Q: What does M06-SX give for MgGeP2 (space group I-42d)?
A: The computed widest DOS gap near the Fermi level E_F is 2.110 eV and the computed energy separation between the highest filled and lowest empty states is 2.110 eV.
In the lab, MgGeP2 (sphalerite, F-43m) shows a band gap of 2.0 eV.

Q: What does DFT-r2SCAN give for tetragonal AuScBa (space group P4/nmm)?
A: The near-Fermi-level density of states (DOS, window half-width ≈ 0.2 eV) is 1.523 states/eV per atom.

Task: estimate the BEEF-vdW result for rhombohedral CuNi3Co3 (space group R3m).
Answer: near-Fermi-level density of states (DOS, window half-width ≈ 0.4 eV) 1.072 states/eV per atom, spin polarisation near the Fermi level -64.19 % and largest single-site spin moment (m_max) 1.696 μ_B

Q: What does DFT-PBEsol give for cubic Co16Ru4ZrHf3 (space group P-43m)?
A: The near-Fermi-level density of states (DOS, window half-width ≈ 0.4 eV) is 1.289 states/eV per atom, the spin polarisation near the Fermi level is -46.14 %, the largest single-site spin moment (m_max) is 1.433 μ_B and the mixing energy relative to ZrRuCo4 and HfRuCo4 in the F-43m structure is -0.054 meV atom⁻¹.

Q: What does PBEsol+SOC give for tetragonal CuMnZr2 (110) (space group P4/mmm) (slab thickness = 4.5 Å)?
A: The near-Fermi-level density of states (DOS, window half-width ≈ 0.2 eV) is 1.218 states/eV per atom, the largest single-site spin moment (m_max) is 2.258 μ_B and the magnitude of the largest atomic orbital magnetic moment is 0.011 μ_B.

Q: What does MN15 give for the point defect In_Ga (q = 0) (site 1 of 2) in monoclinic Ga2In4PAs5 (space group Pm) (calculated in a cell of 24 atoms)?
A: The computed widest DOS gap near the Fermi level E_F is 1.850 eV and the computed energy separation between the highest filled and lowest empty states is 1.850 eV.

Q: What does DFT-r2SCAN give for a neutral Al-on-Sm antisite defect in SmZn2Al2 (space group I4/mmm) (25-atom supercell, referenced to the pure elements) (remark: not the ground state)?
A: The formation enthalpy is 3.65 eV.

Task: estimate the DFT-PBEsol result for the point defect In_Ga in GaTi2N MAX phase (1 of 8 replaced).
Answer: near-Fermi-level density of states (DOS, window half-width ≈ 0.4 eV) 0.439 states/eV per atom